Computed values

formula, space group, system, theory, remark, result
Ru₃As₇P₅, "P1, No. 1", uniaxial [010] strain of +1%, r2SCAN, doubtful, "orientationally averaged electronic relative permittivity ε_r,∞ 17.61; direction-averaged n(0) 4.197"
Hf4GaPb, I422, on the lattice of Hf4AlPb, r2SCAN, -, wavenumber of the lowest-lying optical phonon at the Brillouin zone centre (negative if imaginary) 56.52 1/cm